Crystal; System; Theory; O–Hf bond length to the surface before the recoil [Å]; Mean O–H bond distance within the group prior to the kick [Å]; Group Bader charge q_Bader before recoil [e]; pre-recoil Bader charge QB of the O that receives the kick [e]; Average Bader charge on the bonded Hf neighbours prior to recoil [e]
hydroxylated monoclinic HfO2(-111), with 2.3 terminal OH, 2.3 bridging OH and 2.3 H2O per nm²; recoil ejection of H2O from the surface, kick along the outward normal to the group H2O as a whole, which has 1 O-Hf bond to the surface and whose O lies 0.25 Å below the highest atom, 1.31 nm² cell at 0 K; r2SCAN; 2.28; 0.99; 0.02; -1.38; 2.65